DFT results

SevenNet-l3i5 (machine-learned potential) run on Y₂CO in R-3m, no. 166, N_O, site fraction 1/7 finished: substitution energy = 3.27 eV
PBEsol run on Li2CdPb in Fm-3m, In substituting for Cd, 1 in 8 (remark: doubtful) finished: substitution energy = -0.11 eV